Calculated properties

According to PBEsol, HgZnSeTe (P3m1) (+3% biaxial strain in the (11-20) plane) has an energy relative to the unstrained cell of 12.79 meV/atom and a mean in-plane stress, positive in tension of 2.461 GPa.
According to SevenNet-0 (machine-learned potential), hexagonal Ti₂Mo₂C₃Si (P6₃/mmc) (-1.6% biaxial strain in the (0001) plane) has an energy relative to the unstrained cell of 4.255 meV/atom and a mean in-plane stress, positive in tension of -3.587 GPa.
At the PBEsol level, monoclinic HfZrTi₂Si₄ (Pm) (+1.5% uniaxial strain along [010]) shows an energy relative to the unstrained cell of 2.103 meV/atom and a uniaxial stress, positive in tension of 3.017 GPa.
At the PBE level, hexagonal NaPt₃Al (P6/mmm) (-2% uniaxial strain along [0001]) shows an energy relative to the unstrained cell of 3.980 meV/atom and a uniaxial stress, positive in tension of -3.903 GPa.